Computed values

- TiMoReS₆ (space group Cm, monoclinic): r2SCAN+D3(BJ) lowest optical phonon at the zone centre (negative if imaginary) 114.6 cm⁻¹
- Rb2SiH6 (space group Fm-3m): AM05 volume 14.9 Å³ per atom